| crystal | system | method | remark | ⁷¹Ga quadrupole coupling constant (C_Q) [MHz] |
|---|---|---|---|---|
| amorphous InGaZnO4 of low density (5.24 g/cm³) | Ga atom (bonded to 4 O at 1.81 to 1.87 Å) (the lower in coupling of 2 such), defect-free, quenched sample 5 | HSE06 on r2SCAN geometries | such values missed their lab check; a learned potential made the glass | -5.7 |